First-principles data

[PBEsol+D3(BJ)] orthorhombic antimony selenoiodide (Pnma, no. 62) (remark: doubtful): hole mass (harmonic mean over directions) = 0.626 m_e
[DFT-PBEsol] hexagonal TbCdAs (P6̄m2, no. 187): mean Fermi velocity = 0.612 10⁵ m/s, spin polarisation near the Fermi level = -90.60 %, largest spin moment on one atom = 5.652 μB
[DFT-PBEsol] orthorhombic AuAg₃ (Cmmm, no. 65), +3.6% shear strain between [010] and [100]: theoretical band gap = 0.0 eV
[DFT-HSE06] monoclinic ordered Mg₀.₂₅Zn₀.₇₅O (Cm, no. 8) (remark: doubtful: it includes the strain energy of another functional's geometry): energy relative to the Cc order = -0.536 meV/atom
[DFT-PBE] tetragonal Cu₂CdGeTe₄ (I4̄, no. 82), +0.75% biaxial strain in the (110) plane: energy relative to the unstrained cell = 0.807 meV/atom, mean in-plane stress, positive in tension = 0.592 GPa
[DFT-PBE] trigonal AlTa₅C₆ (P3̄m1, no. 164) (remark: doubtful: it includes the strain energy of another functional's geometry): formation energy = -0.5 eV per atom
[PET-OMat-S (machine-learned potential)] trigonal GaAlSbBi (P3m1, no. 156), +1.5% biaxial strain in the (0001) plane, other dimensions held: lowest optical phonon at the zone centre (negative if imaginary) = 36.19 cm⁻¹
[PET-MAD-S 1.6 (machine-learned potential)] orthorhombic ordered In₀.₅Al₀.₅P₀.₅Sb₀.₅ (Pmm2, no. 25): formation energy = -0.3 eV per atom
[DFT-PBE] tetragonal Pb₂SnTiO₆ (P4mm, no. 99): mean electron effective mass = 0.46 electron masses
[PET-MAD-S 1.6 (machine-learned potential)] ZnCd2F2Br4 (Immm): volume = 27 Å³ per atom
[PET-OMAD-S (machine-learned potential)] monoclinic Hg₆S₃Se₂Te (Cm, no. 8): bulk modulus = 50 GPa
[bond-order (force field)] cubic zinc telluride (F4̄3m, no. 216), +1% biaxial strain in the (110) plane: energy relative to the unstrained cell = 1.558 meV/atom, mean in-plane stress, positive in tension = 0.900 GPa
[DFT (LDA)] tetragonal ordered Sn₀.₀₆₂₅Ge₀.₀₆₂₅Si₀.₈₇₅ (P4̄2m, no. 111): volume = 21 Å³ per atom
[DFT-PBE] monoclinic Na₂LaYO₄ (C2/m, no. 12), -3% uniaxial strain along [100], other dimensions held: mean electron effective mass = 0.46 electron masses
[DFT (LDA)] monoclinic MoPt₅ (Cm, no. 8), +1% biaxial strain in the (001) plane: theoretical band gap = 0.0 eV
[DFT-PBE] orthorhombic ordered PbHf₀.₅Ti₀.₅O₃ (Amm2, no. 38): formation energy = -2.4 eV per atom
[DFT (LDA)] tetragonal potassium bifluoride (I4/mcm, no. 140), +2.4% biaxial strain in the (110) plane, other dimensions held: mean distance to the nearest neighbour = 1.530 Å, shortest distance from K to its first shell of neighbours = 2.682 Å, longest distance from K to its first shell of neighbours = 2.702 Å
[DFT-r2SCAN] hexagonal ordered CdS₀.₅Se₀.₅ (P6̄m2, no. 187), +1.2% biaxial strain in the (0001) plane: lowest optical phonon at the zone centre (negative if imaginary) = 52.98 cm⁻¹
[WC] cubic CuV₂Se₄ (Fd3̄m, no. 227): density of states within about 0.4 eV of the Fermi level = 0.770 states/eV per atom, spin polarisation near the Fermi level = 84.53 %, largest spin moment on one atom = 1.494 μB
[DFT-PBEsol] BiSbTe₃, sheet, -1.5% biaxial strain in its plane: theoretical smallest direct gap = 1.077 eV
[DFT-PBE] orthorhombic ordered Hf₀.₂₅Zr₀.₂₅Ti₀.₅N (Pmmm, no. 47), +0.8% biaxial strain in the (010) plane: volume = 11 Å³ per atom
[DFT-PBEsol] rhombohedral sodium lutetium sulfide (R3̄m, no. 166), +3% uniaxial strain along [1-100] (remark: without LO-TO splitting): highest zone-center phonon frequency = 278 cm⁻¹
[DFT-PBEsol] rhombohedral W₃Mo₃Co₇ (R3m, no. 160): net magnetic moment = 0.1 μB per atom
[rSCAN] monoclinic ordered Hf₀.₂₅Zr₀.₅Ti₀.₂₅O₂ (P2/m, no. 10) (remark: doubtful): hole mass (harmonic mean over directions) = 0.665 m_e
[rev-vdW-DF2] 2H-tungsten ditelluride (P6₃/mmc, no. 194): bulk modulus = 37 GPa
[PW91] Ta2TiCN2 (Cm): density of states within about 0.4 eV of the Fermi level = 0.395 states/eV per atom
[DFT-r2SCAN] monoclinic HfWO₅ (Pm, no. 6), -1.2% uniaxial strain along [001]: lattice constant a = 3.894 Å, lattice constant b = 3.779 Å, lattice constant c = 6.452 Å, density = 7.800 g/cm³, mean distance to the nearest neighbour = 1.885 Å, shortest distance from Hf to its first shell of neighbours = 1.966 Å
[MACE-MPA-0 (machine-learned potential)] Ge2HfTiO6 (P4/mmm): formation energy = -2.2 eV per atom
[HSE06@PBE] hexagonal ordered W₀.₅Mo₀.₅Te₂ (P6̄m2, no. 187), -2.4% biaxial strain in the (0001) plane, other dimensions held: theoretical band gap = 1.0 eV
[DFT-PBEsol] cubic IrSn₂ (Fm3̄m, no. 225), at 2 GPa: density of states within about 0.2 eV of the Fermi level = 0.414 states/eV per atom, mean Fermi velocity = 7.826 10⁵ m/s
[PET-OMat-S (machine-learned potential)] tetragonal In₃SbP₂ (I4̄m2, no. 119), -0.5% biaxial strain in the (110) plane: energy relative to the unstrained cell = 0.367 meV/atom, mean in-plane stress, positive in tension = -0.368 GPa
[DFT-PBE] tetragonal AuAlTe₂ (I4/mcm, no. 140), on the lattice of AuGaTe2: mean distance to the nearest neighbour = 2.833 Å, mean distance from the Al site to its 4 nearest neighbours = 2.685 Å